Relaxed structures from a DFT study of Y in place of Hf at the 180° domain wall on (010) in polar orthorhombic (Pca21) HfO2

They can include metastable forms and reference structures, such as a clean host or a free molecule. Learned potentials proposed many of the starting structures, and made any amorphous part.

The defect with the wall at one place (Hf71O144Y, charge -1), relaxed in r2SCAN+rVV10:
216
Lattice="5.1112 5.1266 0 -5.1112 5.1266 0 -0.0006 -0.0001 44.4468" pbc="T T T"
O -1.326 1.509 0.003
O 1.255 3.724 0.016
O -1.3 3.965 0.016
O 3.811 3.965 0.016
O -3.881 6.181 0.003
O 1.23 6.181 0.003
O -1.326 6.635 0.003
O 1.255 8.851 0.016
Hf 0.034 2.479 1.179
Hf -2.522 5.21 1.179
Hf 2.59 5.21 1.179
Hf 0.034 7.606 1.179
O 1.806 1.861 2.174
O -0.749 5.828 2.174
O 4.362 5.828 2.174
O 1.806 6.987 2.174
O -0.848 3.297 2.786
O -3.404 4.392 2.786
O 1.708 4.392 2.786
O -0.848 8.423 2.786
Hf -2.606 2.716 3.812
Hf 2.505 2.716 3.812
Hf -0.05 4.973 3.812
Hf -0.051 10.099 3.812
O -1.312 1.361 4.75
O 1.243 6.328 4.75
O -1.312 6.487 4.75
O -3.868 6.328 4.75
O 1.247 3.776 5.164
O -1.309 3.913 5.164
O 3.802 3.913 5.163
O 1.247 8.902 5.164
Hf -0.033 2.399 6.096
Hf -2.589 5.29 6.096
Hf 2.522 5.29 6.096
Hf -0.033 7.526 6.096
O 1.827 1.896 7.053
O -0.728 5.792 7.053
O 4.383 5.792 7.053
O 1.827 7.023 7.053
O -0.728 3.23 7.78
O -3.284 4.458 7.78
O 1.827 4.458 7.78
O -0.728 8.357 7.78
Hf -2.587 2.726 8.742
Hf 2.525 2.725 8.742
Hf -0.031 4.963 8.742
Hf -0.031 10.089 8.742
O -1.303 1.35 9.669
O -3.858 6.338 9.669
O 1.253 6.338 9.669
O -1.303 6.477 9.669
O 1.246 3.766 10.083
O -1.309 3.922 10.084
O 3.802 3.922 10.084
O 1.247 8.892 10.084
Hf -0.043 2.408 11.025
Hf -2.598 5.279 11.025
Hf 2.513 5.279 11.025
Hf -0.043 7.535 11.025
O 1.721 1.832 12.045
O -0.834 5.856 12.045
O 4.277 5.856 12.045
O 1.721 6.959 12.045
O -0.739 3.264 12.661
O -3.294 4.424 12.661
O 1.817 4.424 12.66
O -0.739 8.391 12.66
Hf -2.511 2.646 13.659
Hf 2.6 2.647 13.659
Hf 0.044 5.041 13.659
Hf 0.045 10.168 13.658
O -1.281 1.404 14.813
O 1.24 3.615 14.832
O -1.316 4.072 14.832
O 3.795 4.072 14.832
O -3.837 6.283 14.814
O 1.274 6.283 14.813
O -1.281 6.53 14.813
O 1.24 8.742 14.832
Hf -0.096 2.635 16.037
Hf -2.652 5.052 16.038
Hf 2.46 5.052 16.037
Hf -0.096 7.761 16.037
O -1.84 3.288 17.01
O 3.27 3.288 17.009
O 0.716 4.397 17.011
O 0.714 9.524 17.01
O 0.889 1.786 17.567
O -1.666 5.901 17.565
O 3.446 5.899 17.566
O 0.89 6.912 17.565
Hf 0.041 0.151 18.659
Hf 0.041 5.279 18.657
Hf -2.514 7.535 18.658
Hf 2.598 7.533 18.658
O 1.293 3.756 19.57
O -1.262 3.931 19.567
O 3.848 3.93 19.566
O 1.294 8.881 19.565
O -1.248 1.346 19.979
O -3.803 6.339 19.975
O 1.308 6.336 19.975
O -1.248 6.474 19.975
Hf 0.025 2.727 20.943
Hf -2.533 4.959 20.942
Hf 2.58 4.958 20.946
Hf 0.025 7.853 20.943
O -4.41 4.476 21.849
O -1.845 3.215 21.858
O 0.714 4.465 21.868
O -1.844 8.341 21.858
O 0.747 1.893 22.6
O -1.8 5.792 22.597
O 3.307 5.784 22.608
O 0.756 7.011 22.592
Hf 0.071 0.164 23.594
Hf 0.062 5.301 23.593
Hf -2.491 7.515 23.589
Hf 2.63 7.511 23.588
O -3.758 3.79 24.402
O 1.342 3.796 24.468
O -1.214 3.888 24.458
O -1.215 9.013 24.467
O -1.206 1.317 24.94
O -3.754 6.363 24.902
O 1.346 6.375 24.922
O -1.211 6.459 24.915
Hf -2.484 4.941 25.85
Hf 0.07 7.874 25.845
Hf 0.066 2.739 25.856
Hf 2.599 4.95 25.855
O -4.306 4.456 26.666
O 0.687 4.524 26.742
O -1.8 3.213 26.797
O -1.779 8.384 26.816
O 0.803 1.983 27.509
O -1.838 5.786 27.553
O 3.102 5.802 27.558
O 0.663 7.089 27.589
Y 0.025 0.141 28.475
Hf 0.05 5.305 28.496
Hf -2.506 7.516 28.52
Hf 2.585 7.529 28.52
O 1.305 3.816 29.404
O -1.229 3.903 29.42
O 3.82 3.838 29.496
O 1.356 8.87 29.506
O -1.29 1.369 29.916
O 1.297 6.345 29.879
O -3.747 6.427 29.942
O -1.224 6.43 29.881
Hf 0.039 2.735 30.763
Hf -2.52 4.958 30.772
Hf 2.585 4.956 30.772
Hf 0.026 7.853 30.782
O 0.717 4.466 31.746
O -1.825 3.246 31.771
O -4.408 4.477 31.752
O -1.838 8.358 31.788
O 0.672 1.925 32.522
O -1.863 5.784 32.508
O 3.24 5.78 32.51
O 0.7 7.037 32.507
Hf 0.006 0.174 33.42
Hf 0.012 5.297 33.418
Hf -2.55 7.518 33.43
Hf 2.574 7.522 33.42
O 1.295 3.795 34.368
O -1.257 3.904 34.372
O 3.852 3.904 34.375
O 1.297 8.919 34.363
O -1.277 1.345 34.814
O -3.833 6.347 34.818
O 1.28 6.35 34.811
O -1.273 6.468 34.812
Hf 0.013 2.733 35.693
Hf -2.542 4.958 35.693
Hf 2.568 4.961 35.693
Hf 0.015 7.86 35.691
O -1.851 3.233 36.681
O -4.404 4.455 36.682
O 0.706 4.457 36.682
O -1.852 8.36 36.681
O 0.675 1.906 37.416
O -1.88 5.785 37.415
O 3.232 5.785 37.416
O 0.676 7.032 37.414
Hf -0.012 0.165 38.34
Hf -0.013 5.293 38.34
Hf -2.568 7.525 38.34
Hf 2.543 7.525 38.34
O 1.271 3.778 39.302
O -1.284 3.913 39.302
O 3.827 3.913 39.302
O 1.271 8.904 39.302
O -1.296 1.368 39.712
O -3.852 6.322 39.712
O 1.259 6.322 39.712
O -1.296 6.495 39.711
Hf 0.007 2.717 40.625
Hf -2.548 4.974 40.625
Hf 2.563 4.973 40.625
Hf 0.007 7.843 40.625
O -1.713 3.327 41.702
O -4.269 4.363 41.702
O 0.842 4.363 41.702
O -1.713 8.454 41.702
O 0.689 1.845 42.275
O -1.866 5.844 42.275
O 3.244 5.844 42.275
O 0.689 6.972 42.275
Hf 2.443 2.486 43.25
Hf -0.113 5.203 43.25
Hf 4.998 5.203 43.25
Hf 2.443 7.613 43.25

The defect with the wall at one place (Hf71O144Y, charge -1), relaxed in r2SCAN+rVV10:
216
Lattice="5.1112 5.1266 0 -5.1112 5.1266 0 -0.0006 -0.0001 44.4468" pbc="T T T"
Hf 0.047 2.491 1.198
Hf -2.508 5.201 1.198
Hf 2.603 5.201 1.199
Hf 0.047 7.618 1.198
O 1.791 1.838 2.17
O -0.766 5.856 2.172
O 4.347 5.855 2.171
O 1.791 6.964 2.172
O -0.94 3.341 2.726
O -3.495 4.353 2.727
O 1.616 4.352 2.726
O -0.938 8.467 2.728
Hf -2.647 2.72 3.819
Hf 2.465 2.718 3.819
Hf -0.091 4.974 3.819
Hf -0.091 10.102 3.82
O -1.344 1.372 4.727
O -3.897 6.322 4.728
O 1.212 6.322 4.729
O -1.343 6.496 4.732
O 1.199 3.779 5.137
O -1.357 3.916 5.137
O 3.753 3.914 5.136
O 1.199 8.906 5.14
Hf -0.075 2.399 6.105
Hf -2.63 5.294 6.108
Hf 2.484 5.294 6.105
Hf -0.075 7.526 6.105
O 1.794 1.911 7.021
O -0.764 5.788 7.03
O 4.36 5.777 7.011
O 1.795 7.037 7.02
O -0.806 3.241 7.755
O -3.357 4.468 7.77
O 1.751 4.46 7.759
O -0.796 8.36 7.762
Hf -2.68 2.741 8.75
Hf 2.442 2.737 8.752
Hf -0.112 4.952 8.755
Hf -0.12 10.089 8.757
O 1.166 1.239 9.63
O 1.166 6.364 9.621
O -1.391 6.457 9.63
O 3.71 6.463 9.565
O 1.162 3.794 10.078
O -1.396 3.878 10.085
O 3.705 3.89 10.065
O 1.156 8.935 10.103
Hf -0.119 2.38 11.008
Hf -2.649 5.302 11.018
Hf 2.435 5.312 11.014
Hf -0.116 7.513 11.02
O 4.256 5.8 11.831
O -0.738 5.729 11.906
O 1.729 1.87 11.979
O 1.749 7.039 11.961
O -3.153 4.451 12.72
O 1.788 4.466 12.716
O -0.851 8.271 12.671
O -0.713 3.166 12.752
Y -0.073 10.113 13.64
Hf -2.634 2.725 13.684
Hf 2.457 2.738 13.684
Hf -0.098 4.949 13.659
O -1.353 6.438 14.568
O 1.18 6.351 14.584
O 1.243 1.289 14.659
O 3.707 6.51 14.67
O 1.175 3.823 15.045
O -1.345 3.909 15.043
O 3.699 3.827 15.105
O 1.241 8.885 15.079
Hf -0.075 2.401 15.946
Hf -2.633 5.298 15.935
Hf 2.472 5.296 15.935
Hf -0.087 7.519 15.927
O -0.766 5.788 16.91
O 4.36 5.776 16.915
O 1.777 7.008 16.935
O 1.79 1.895 16.951
O -0.748 3.217 17.67
O -3.288 4.474 17.672
O 1.814 4.47 17.671
O -0.721 8.33 17.685
Hf -2.622 2.731 18.583
Hf 2.502 2.735 18.593
Hf -0.059 4.957 18.581
Hf -0.054 10.08 18.583
O 1.212 1.224 19.538
O 1.209 6.35 19.535
O -1.343 6.459 19.531
O 3.766 6.462 19.526
O 1.226 3.786 19.976
O -1.327 3.904 19.974
O 3.785 3.907 19.981
O 1.229 8.909 19.977
Hf -0.062 2.394 20.854
Hf -2.616 5.293 20.857
Hf 2.494 5.296 20.856
Hf -0.061 7.521 20.857
O 1.804 1.894 21.844
O -0.753 5.797 21.845
O 4.358 5.798 21.844
O 1.804 7.021 21.844
O -0.724 3.221 22.578
O -3.28 4.47 22.579
O 1.832 4.47 22.579
O -0.722 8.347 22.58
Hf -2.591 2.729 23.503
Hf 2.521 2.729 23.503
Hf -0.035 4.961 23.503
Hf -0.036 10.088 23.503
O -1.319 1.35 24.465
O -3.875 6.341 24.465
O 1.236 6.341 24.464
O -1.319 6.476 24.465
O 1.248 3.759 24.875
O -1.308 3.931 24.875
O 3.804 3.932 24.875
O 1.248 8.886 24.875
Hf -0.055 2.41 25.788
Hf -2.611 5.28 25.788
Hf 2.5 5.28 25.788
Hf -0.056 7.537 25.788
O 1.665 1.8 26.865
O -0.891 5.891 26.865
O 4.22 5.891 26.865
O 1.665 6.927 26.865
O -0.737 3.281 27.438
O -3.292 4.41 27.438
O 1.819 4.41 27.438
O -0.737 8.408 27.438
Hf -2.491 2.641 28.412
Hf 2.62 2.641 28.412
Hf 0.065 5.05 28.412
Hf 0.065 10.177 28.413
O -1.304 1.403 29.626
O 1.278 3.618 29.612
O -1.278 4.073 29.612
O 3.833 4.073 29.612
O -3.859 6.289 29.625
O 1.252 6.289 29.625
O -1.304 6.529 29.626
O 1.278 8.745 29.612
Hf -0.083 2.648 30.788
Hf -2.638 5.043 30.788
Hf 2.473 5.043 30.788
Hf -0.082 7.775 30.788
O -1.856 3.265 31.782
O 3.255 3.265 31.782
O -4.412 4.427 31.782
O 0.699 4.427 31.782
O 0.797 1.831 32.396
O -1.758 5.86 32.396
O 3.353 5.86 32.396
O 0.798 6.958 32.396
Hf 0.002 0.154 33.421
Hf 0.002 5.281 33.421
Hf -2.554 7.537 33.421
Hf 2.557 7.537 33.421
O 1.264 3.766 34.358
O -1.292 3.925 34.358
O 3.819 3.925 34.359
O 1.263 8.893 34.358
O -1.295 1.351 34.773
O -3.851 6.341 34.773
O 1.26 6.341 34.773
O -1.295 6.478 34.772
Hf -0.016 2.728 35.704
Hf -2.571 4.963 35.704
Hf 2.54 4.963 35.704
Hf -0.016 7.854 35.704
O -1.878 3.23 36.661
O -4.433 4.462 36.661
O 0.678 4.462 36.661
O -1.877 8.356 36.661
O 0.678 1.897 37.389
O -1.878 5.795 37.389
O 3.234 5.795 37.389
O 0.678 7.023 37.389
Hf -0.018 0.164 38.35
Hf -0.018 5.291 38.35
Hf -2.574 7.527 38.35
Hf 2.537 7.527 38.35
O 1.254 3.777 39.277
O -1.302 3.915 39.277
O 3.809 3.915 39.277
O 1.254 8.903 39.277
O -1.296 1.36 39.692
O -3.852 6.331 39.692
O 1.259 6.331 39.692
O -1.296 6.487 39.692
Hf -0.007 2.718 40.633
Hf -2.562 4.973 40.633
Hf 2.549 4.973 40.633
Hf -0.007 7.845 40.633
O -1.773 3.292 41.651
O -4.329 4.399 41.652
O 0.782 4.399 41.651
O -1.773 8.419 41.651
O 0.687 1.864 42.269
O -1.868 5.828 42.269
O 3.243 5.828 42.27
O 0.687 6.99 42.27
Hf 2.461 2.48 43.267
Hf -0.094 5.212 43.267
Hf 5.017 5.212 43.267
Hf 2.461 7.606 43.267
O -1.289 1.511 44.44
O 1.231 3.723 44.42
O -1.324 3.969 44.421
O 3.787 3.969 44.421
O -3.845 6.181 44.44
O 1.266 6.181 44.441
O -1.289 6.637 44.44
O 1.231 8.85 44.421

The defect with the wall at one place (Hf71O144Y, charge -1), relaxed in r2SCAN+rVV10:
216
Lattice="5.1112 5.1266 0 -5.1112 5.1266 0 -0.0006 -0.0001 44.4468" pbc="T T T"
O -1.292 1.508 -0.003
O 1.264 3.726 -0.003
O -1.292 3.963 -0.003
O 3.82 3.963 -0.003
O -3.848 6.181 -0.003
O 1.264 6.181 -0.003
O -1.292 6.634 -0.003
O 1.264 8.852 -0.003
Hf 0.06 2.482 1.184
Hf -2.496 5.207 1.184
Hf 2.615 5.207 1.184
Hf 0.06 7.608 1.184
O 1.825 1.855 2.169
O -0.73 5.833 2.169
O 4.381 5.833 2.169
O 1.825 6.982 2.169
O -0.853 3.309 2.765
O -3.408 4.379 2.765
O 1.703 4.38 2.765
O -0.853 8.436 2.765
Hf -2.594 2.716 3.814
Hf 2.517 2.716 3.814
Hf -0.039 4.973 3.814
Hf -0.039 10.099 3.814
O -1.296 1.364 4.74
O -3.851 6.324 4.74
O 1.26 6.324 4.74
O -1.296 6.491 4.74
O 1.256 3.776 5.151
O -1.3 3.913 5.151
O 3.812 3.913 5.151
O 1.256 8.902 5.151
Hf -0.02 2.399 6.098
Hf -2.575 5.29 6.098
Hf 2.536 5.29 6.098
Hf -0.02 7.525 6.098
O 1.841 1.898 7.042
O -0.714 5.79 7.042
O 4.397 5.79 7.042
O 1.841 7.025 7.042
O -0.724 3.233 7.768
O -3.279 4.455 7.768
O 1.831 4.455 7.768
O -0.724 8.36 7.768
Hf -2.58 2.725 8.744
Hf 2.531 2.725 8.743
Hf -0.025 4.963 8.743
Hf -0.025 10.089 8.743
O -1.292 1.351 9.658
O -3.848 6.337 9.657
O 1.263 6.337 9.658
O -1.292 6.478 9.657
O 1.249 3.767 10.072
O -1.306 3.92 10.073
O 3.805 3.921 10.073
O 1.249 8.894 10.072
Hf -0.035 2.409 11.027
Hf -2.591 5.28 11.027
Hf 2.52 5.279 11.027
Hf -0.036 7.535 11.027
O 1.74 1.841 12.027
O -0.817 5.848 12.027
O 4.292 5.849 12.03
O 1.738 6.966 12.028
O -0.74 3.263 12.653
O -3.297 4.424 12.65
O 1.813 4.424 12.652
O -0.742 8.39 12.651
Hf -2.513 2.647 13.661
Hf 2.595 2.65 13.662
Hf 0.04 5.04 13.662
Hf 0.04 10.164 13.662
O -1.267 1.409 14.798
O 1.226 3.615 14.828
O -1.33 4.077 14.825
O 3.779 4.076 14.823
O -3.821 6.28 14.789
O 1.289 6.277 14.794
O -1.266 6.537 14.792
O 1.228 8.737 14.821
Hf -0.1 2.631 16.044
Hf -2.66 5.058 16.044
Hf 2.454 5.057 16.048
Hf -0.098 7.757 16.044
O -1.838 3.298 17.003
O 3.275 3.297 17.003
O 0.722 4.381 17.016
O 0.706 9.522 16.988
O 0.934 1.765 17.534
O -1.619 5.917 17.538
O 3.488 5.91 17.549
O 0.94 6.888 17.533
Hf 0.069 0.148 18.66
Hf 0.061 5.286 18.661
Hf -2.493 7.531 18.656
Hf 2.629 7.524 18.656
O 1.33 8.883 19.495
O 1.324 3.765 19.564
O -1.233 3.92 19.552
O 3.876 3.918 19.561
O -1.225 1.331 19.993
O -3.774 6.349 19.952
O 1.327 6.36 19.975
O -1.229 6.473 19.969
Hf 0.047 2.735 20.941
Hf -2.503 4.95 20.936
Hf 2.582 4.955 20.94
Hf 0.052 7.871 20.93
O -4.313 4.451 21.754
O 0.685 4.518 21.832
O -1.805 3.221 21.884
O -1.782 8.39 21.905
O 0.811 1.972 22.576
O -1.83 5.795 22.624
O 3.113 5.813 22.628
O 0.669 7.081 22.662
Y 0.019 0.141 23.559
Hf 0.044 5.304 23.579
Hf -2.51 7.517 23.604
Hf 2.58 7.531 23.603
O 1.298 3.814 24.486
O -1.235 3.905 24.503
O 3.813 3.84 24.58
O 1.349 8.869 24.589
O -1.296 1.371 24.997
O 1.291 6.343 24.959
O -3.753 6.426 25.021
O -1.23 6.432 24.961
Hf 0.034 2.734 25.849
Hf -2.526 4.959 25.856
Hf 2.579 4.956 25.857
Hf 0.021 7.852 25.867
O -4.413 4.478 26.834
O 0.712 4.466 26.828
O -1.831 3.246 26.853
O -1.843 8.358 26.87
O 0.671 1.924 27.604
O -1.863 5.785 27.589
O 3.239 5.78 27.592
O 0.699 7.036 27.589
Hf 0.007 0.175 28.505
Hf 0.012 5.297 28.503
Hf -2.55 7.518 28.515
Hf 2.574 7.522 28.505
O 1.295 3.796 29.448
O 1.297 8.92 29.443
O -1.257 3.903 29.452
O 3.852 3.902 29.455
O -1.276 1.343 29.898
O -3.832 6.349 29.902
O 1.281 6.352 29.894
O -1.272 6.465 29.895
Hf 0.013 2.735 30.777
Hf -2.542 4.957 30.777
Hf 2.568 4.96 30.777
Hf 0.014 7.861 30.774
O -1.863 3.225 31.754
O -4.417 4.463 31.754
O 0.693 4.465 31.755
O -1.864 8.352 31.753
O 0.676 1.912 32.504
O -1.879 5.779 32.503
O 3.233 5.779 32.503
O 0.677 7.038 32.502
Hf 0.002 0.171 33.426
Hf 0.002 5.299 33.427
Hf -2.554 7.519 33.426
Hf 2.557 7.519 33.427
O 1.286 3.791 34.359
O -1.27 3.9 34.359
O 3.841 3.9 34.359
O 1.286 8.917 34.359
O -1.28 1.34 34.805
O -3.836 6.35 34.805
O 1.275 6.35 34.805
O -1.28 6.467 34.805
Hf 0.006 2.732 35.696
Hf -2.55 4.958 35.696
Hf 2.562 4.958 35.696
Hf 0.006 7.859 35.696
O -1.861 3.23 36.669
O -4.416 4.46 36.669
O 0.695 4.46 36.669
O -1.861 8.356 36.669
O 0.677 1.905 37.407
O -1.878 5.785 37.407
O 3.233 5.785 37.407
O 0.677 7.032 37.407
Hf -0.008 0.166 38.344
Hf -0.008 5.292 38.344
Hf -2.564 7.524 38.344
Hf 2.547 7.524 38.344
O 1.273 3.778 39.289
O -1.283 3.912 39.289
O 3.828 3.912 39.289
O 1.273 8.905 39.289
O -1.287 1.363 39.703
O -3.843 6.326 39.703
O 1.268 6.327 39.703
O -1.287 6.49 39.703
Hf 0.012 2.717 40.627
Hf -2.544 4.973 40.627
Hf 2.567 4.973 40.627
Hf 0.012 7.843 40.627
O -1.731 3.309 41.676
O -4.287 4.38 41.676
O 0.824 4.38 41.676
O -1.731 8.436 41.676
O 0.701 1.857 42.273
O -1.855 5.833 42.273
O 3.256 5.833 42.273
O 0.7 6.983 42.273
Hf 2.467 2.482 43.257
Hf -0.089 5.207 43.257
Hf 5.022 5.207 43.257
Hf 2.467 7.608 43.257

The defect with the wall at one place (Hf71O144Y, charge -1), relaxed in r2SCAN+rVV10:
216
Lattice="5.1112 5.1266 0 -5.1112 5.1266 0 -0.0006 -0.0001 44.4468" pbc="T T T"
O 1.272 3.726 -0.003
O -1.284 3.961 -0.003
O 3.827 3.961 -0.003
O 1.272 8.852 -0.003
Hf 0.068 2.479 1.18
Hf -2.488 5.207 1.18
Hf 2.624 5.207 1.18
Hf 0.068 7.605 1.18
O 1.837 1.857 2.164
O -0.718 5.828 2.164
O 4.393 5.828 2.164
O 1.837 6.983 2.164
O -0.834 3.304 2.766
O -3.389 4.38 2.766
O 1.722 4.381 2.766
O -0.834 8.431 2.766
Hf -2.579 2.714 3.81
Hf 2.533 2.714 3.81
Hf -0.023 4.971 3.81
Hf -0.023 10.097 3.81
O -1.279 1.361 4.734
O -3.834 6.324 4.734
O 1.277 6.324 4.734
O -1.279 6.487 4.734
O 1.274 3.776 5.149
O -1.282 3.908 5.149
O 3.829 3.908 5.149
O 1.274 8.903 5.149
Hf 0.001 2.394 6.091
Hf -2.555 5.29 6.091
Hf 2.556 5.29 6.091
Hf 0.001 7.521 6.091
O 1.872 1.902 7.03
O -0.683 5.781 7.03
O 4.428 5.781 7.03
O 1.873 7.029 7.03
O -0.696 3.226 7.767
O -3.251 4.457 7.767
O 1.86 4.457 7.767
O -0.696 8.353 7.767
Hf -2.56 2.728 8.738
Hf 2.551 2.728 8.738
Hf -0.005 4.955 8.738
Hf -0.004 10.081 8.738
O -1.273 1.338 9.632
O -3.828 6.345 9.632
O 1.283 6.345 9.632
O -1.273 6.464 9.632
O 1.274 3.786 10.075
O -1.282 3.897 10.076
O 3.829 3.898 10.075
O 1.273 8.912 10.075
Hf 0.003 2.389 11.007
Hf -2.553 5.293 11.007
Hf 2.558 5.293 11.006
Hf 0.002 7.516 11.006
O 1.878 1.903 11.938
O -0.678 5.779 11.938
O 4.43 5.781 11.939
O 1.875 7.028 11.94
O -0.682 3.225 12.679
O -3.238 4.455 12.676
O 1.871 4.456 12.677
O -0.685 8.353 12.675
Hf -2.547 2.72 13.655
Hf 2.563 2.725 13.654
Hf 0.01 4.96 13.654
Hf 0.007 10.085 13.653
O -1.258 1.346 14.563
O -3.815 6.337 14.551
O 1.301 6.332 14.561
O -1.254 6.476 14.556
O 1.281 3.768 14.978
O -1.274 3.915 14.977
O 3.835 3.918 14.973
O 1.279 8.89 14.969
Hf 0 2.405 15.937
Hf -2.555 5.28 15.928
Hf 2.554 5.273 15.943
Hf -0.002 7.532 15.937
O 1.784 1.849 16.911
O -0.781 5.843 16.935
O 4.324 5.852 16.941
O 1.768 6.962 16.932
O -3.265 4.418 17.53
O -0.724 8.39 17.542
O -0.696 3.264 17.559
O 1.844 4.43 17.571
Hf -2.465 2.634 18.562
Hf 2.621 2.635 18.573
Hf 0.071 5.049 18.584
Hf 0.081 10.153 18.571
O -1.232 1.393 19.727
O 1.256 3.613 19.741
O 3.816 4.049 19.727
O -1.305 4.068 19.726
O -3.775 6.281 19.653
O 1.319 6.286 19.729
O -1.231 6.537 19.715
O 1.263 8.723 19.671
Hf 2.489 5.034 20.935
Hf -2.629 5.065 20.945
Hf -0.093 2.669 20.962
Hf -0.055 7.793 20.951
O -4.333 4.409 21.798
O 0.71 4.475 21.898
O -1.804 3.326 21.957
O -1.769 8.468 21.98
O 0.936 1.863 22.436
O -1.711 5.904 22.521
O 3.275 5.961 22.483
O 0.774 7.01 22.59
Y -0.013 0.133 23.55
Hf 0.018 5.292 23.575
Hf -2.528 7.538 23.592
Hf 2.561 7.554 23.592
O 1.257 3.787 24.496
O -1.275 3.934 24.528
O 3.777 3.867 24.604
O 1.311 8.857 24.6
O 1.255 6.33 24.945
O -1.272 6.451 24.944
O -1.338 1.381 24.981
O -3.797 6.419 25
Hf -0.004 2.729 25.855
Hf -2.569 4.969 25.863
Hf 2.541 4.962 25.869
Hf -0.015 7.85 25.871
O -4.439 4.474 26.844
O 0.685 4.461 26.837
O -1.859 3.25 26.862
O -1.868 8.361 26.883
O 0.655 1.919 27.603
O -1.88 5.789 27.588
O 3.223 5.785 27.592
O 0.682 7.032 27.586
Hf -0.017 0.174 28.511
Hf -0.013 5.297 28.506
Hf -2.574 7.519 28.521
Hf 2.55 7.524 28.509
O 1.274 8.919 29.449
O 1.272 3.795 29.453
O -1.28 3.904 29.458
O 3.829 3.904 29.462
O -1.299 1.344 29.901
O -3.855 6.348 29.906
O 1.257 6.351 29.898
O -1.295 6.466 29.9
Hf -0.009 2.734 30.782
Hf -2.564 4.957 30.781
Hf 2.546 4.961 30.781
Hf -0.007 7.861 30.779
O -1.882 3.226 31.759
O -4.436 4.462 31.759
O 0.674 4.464 31.759
O -1.883 8.353 31.758
O 0.659 1.913 32.508
O -1.895 5.778 32.507
O 3.217 5.778 32.508
O 0.661 7.038 32.506
Hf -0.013 0.172 33.43
Hf -0.013 5.299 33.43
Hf -2.569 7.518 33.429
Hf 2.542 7.518 33.43
O 1.273 3.791 34.362
O -1.283 3.899 34.362
O 3.829 3.899 34.362
O 1.273 8.917 34.362
O -1.293 1.341 34.809
O -3.849 6.349 34.809
O 1.262 6.349 34.809
O -1.293 6.468 34.809
Hf -0.005 2.732 35.698
Hf -2.561 4.957 35.698
Hf 2.55 4.957 35.698
Hf -0.005 7.859 35.698
O -1.87 3.23 36.671
O -4.426 4.46 36.671
O 0.685 4.459 36.671
O -1.87 8.356 36.671
O 0.67 1.906 37.409
O -1.886 5.783 37.409
O 3.225 5.783 37.409
O 0.67 7.032 37.409
Hf -0.014 0.166 38.345
Hf -0.014 5.292 38.345
Hf -2.569 7.523 38.344
Hf 2.542 7.523 38.344
O 1.27 3.778 39.29
O -1.286 3.91 39.29
O 3.826 3.91 39.29
O 1.27 8.905 39.29
O -1.29 1.363 39.704
O -3.846 6.325 39.704
O 1.265 6.325 39.704
O -1.29 6.49 39.704
Hf 0.011 2.716 40.626
Hf -2.545 4.972 40.626
Hf 2.566 4.972 40.626
Hf 0.011 7.842 40.626
O -1.73 3.309 41.676
O -4.285 4.378 41.676
O 0.826 4.378 41.676
O -1.73 8.436 41.676
O 0.703 1.856 42.273
O -1.852 5.831 42.273
O 3.259 5.831 42.273
O 0.703 6.983 42.273
Hf 2.471 2.48 43.255
Hf -0.085 5.207 43.255
Hf 5.026 5.207 43.255
Hf 2.471 7.607 43.255
O -1.288 1.506 44.442
O -3.843 6.18 44.442
O 1.268 6.18 44.442
O -1.288 6.633 44.442
